Simulation summary

compound; space group; system; theory; remark; substitutional energy [eV]
La2Zn4Al3Si; C222; Ga_Zn (site 2 of 3), 1 out of 12; r2SCAN; -; -0.3
Zr2TiGeO8; P2; Al_Ge, 1 out of 4; r2SCAN; -; -1.6
Ga2AlAsSb2; Cm; Mg substituting for Al, 1 in 6; SevenNet-l3i5 (machine-learned potential); -; -0.2
LaPt4Zn; F-43m; Ni_Pt, 1 out of 16; MACE-MPA-0 (machine-learned potential); -; 0.3
LaRuFeSi2; I-4m2; Y_La, 1 out of 5; vdW-DF3-opt2; doubtful: it includes the strain energy of another functional's geometry; -0.1
MgBi2O6; P4_2/mnm; S_O (site 1 of 2), 1 out of 24; LDA; doubtful: it includes the strain energy of another functional's geometry; 3.1
Y3Sc2InN6; Cm; P_N (next to 2 In, 3 Sc and 1 Y), 1 out of 12; LDA; doubtful: it includes the strain energy of another functional's geometry; 2.9
YPd3Al2; P6_3/mmc; Zn_Pd (4-fold site), 1 out of 24; r2SCAN; -; 1.4
L12 Pt3Sn; -; Zn_Pt, 1 out of 24; PBEsol; doubtful; 0.1
AlB2-type YB2; P6/mmm; Na substituting for Y, 1 in 8; MACE-MPA-0 (machine-learned potential); -; 2.9
PtS; P42/m; Sn substituting for S, 1 in 16; HSE06; -; 2.4
NiAs-type aluminum arsenide; P6_3/mmc; Hg_Al, 1 out of 18; PBEsol; -; 1.6
BaSrMnO4; I4mm; Pb_Sr, 1 out of 4; PBEsol; -; 4.0
BaMgAu2Ga; I-4m2; Ag substituting for Au, 1 in 10; PET-OMat-S (machine-learned potential); -; 0.9
ordered Sn0.25Ge0.75O2; C2; Al_Ge (site 2 of 2), 1 out of 6; BLYP; doubtful: it includes the strain energy of another functional's geometry; -2.1
Sb2AsS2; C2/m; Na_Sb (5-fold site), 1 out of 12; MACE-MPA-0 (machine-learned potential); doubtful: it includes the strain energy of another functional's geometry; -1.4
RbMgBi; P4/nmm; Sb_Bi, 1 out of 8; HSE06; doubtful: it includes the strain energy of another functional's geometry; -0.3
SrAg6Zn6; C2/m; Al_Zn (site 1 of 2), 1 out of 12; HSE06; -; 0.0
iron indium selenide (FeIn2Se4); I-42m; Zn_Fe, 1 out of 5; r2SCAN; -; -1.1
ordered Mg0.4Hg0.4Zn0.2S; Cm; As_S (next to 2 Hg, 1 Mg and 1 Zn), 1 out of 15; vdW-DF3-opt1; doubtful: it includes the strain energy of another functional's geometry; 2.3
Pb2AsI; R3m; P_As, 1 out of 7; r2SCAN; -; 0.2
Heusler TaCo2Al; -; La_Ta, 1 out of 8; r2SCAN; -; 3.0
ordered Hg0.5Zn0.5S0.5Se0.5; Cm; N_S (next to 1 Hg and 3 Zn), 1 out of 9; r2SCAN+SOC; doubtful: it includes the strain energy of another functional's geometry; 3.3
GeSi2; P-3m1; P_Ge (next to 4 Ge), 1 out of 16; PET-MAD-S 1.6 (machine-learned potential); -; 0.2